Calculated properties

Within r2SCAN+rVV10, an O atom (bonded to 3 Co of the surface) of reacted SOCl2 (split into S (on Co), O (on Co) and 2 × Cl (on Co)) on pristine Co(0001) (1.19 nm⁻² coverage) (remark: other products may be lower) is found to have a shortest O(adsorbate)–Co(surface) bond length of 1.85 Å, a longest O–Co bond length to the surface of 1.86 Å and a vertical offset Δz from the highest non-H atom of the pre-adsorption surface of 1.2 Å.